First-principles data

When Hf2Nb2N3 in Imm2 (at the lattice parameters of Hf2W2N3) is calculated with DFT-PBEsol, the ρ(300 K) is 34 μΩ·cm.